GaLaSb2 (P6/mmm, hexagonal) by r2SCAN+rVV10 -> total DOS at the Fermi energy calculated with SOC 0.24 per eV per atom
Pt8IrV2 (C2/m, monoclinic) by r2SCAN -> total DOS at the Fermi energy calculated with SOC 0.91 per eV per atom, spin-orbit-corrected cohesive energy E_coh 5.49 eV atom⁻¹
SnCo2Sc2 (C2/c, monoclinic) by r2SCAN -> total DOS at the Fermi energy calculated with SOC 0.46 per eV per atom
InPtAu2 (I-4m2, tetragonal) by r2SCAN -> total DOS at the Fermi energy calculated with SOC 0.31 per eV per atom
RhHf3Si3 (Cmcm, orthorhombic) by r2SCAN -> total DOS at the Fermi energy calculated with SOC 0.25 per eV per atom, spin-orbit-corrected cohesive energy E_coh 6.30 eV atom⁻¹
Y3CaSr4Te8 (R-3m, rhombohedral) by r2SCAN+rVV10 -> total DOS at the Fermi energy calculated with SOC 0.40 per eV per atom
PtNiBa2N (P4/mmm, tetragonal) by r2SCAN -> total DOS at the Fermi energy calculated with SOC 0.32 per eV per atom
PtY6Se3S2 (C2/m, monoclinic) by r2SCAN -> total DOS at the Fermi energy calculated with SOC 0.40 per eV per atom
GaAu5 (Cmmm, orthorhombic) by r2SCAN -> total DOS at the Fermi energy calculated with SOC 0.29 per eV per atom
Bi2Zn2Ba3Sb2 (C2/m, monoclinic) by r2SCAN+rVV10 -> total DOS at the Fermi energy calculated with SOC 0.19 per eV per atom
AgCu4U (F-43m, cubic) by r2SCAN -> total DOS at the Fermi energy calculated with SOC 0.74 per eV per atom
Sc6P2Te3Se (C2/m, monoclinic) by r2SCAN -> total DOS at the Fermi energy calculated with SOC 0.40 per eV per atom
Sc2Hf6Zr (C2/m) by r2SCAN -> total DOS at the Fermi energy calculated with SOC 0.83 per eV per atom, spin-orbit-corrected cohesive energy E_coh 5.50 eV atom⁻¹
CrTl2Cl6 (Fm-3m, cubic) by r2SCAN+U+rVV10 -> total DOS at the Fermi energy calculated with SOC 0.39 per eV per atom
HfZrNi10 (Pmmm) by r2SCAN -> total DOS at the Fermi energy calculated with SOC 0.79 per eV per atom, spin-orbit-corrected cohesive energy E_coh 5.04 eV atom⁻¹
SrGaSn (P63/mmc) by r2SCAN -> total DOS at the Fermi energy calculated with SOC 0.18 per eV per atom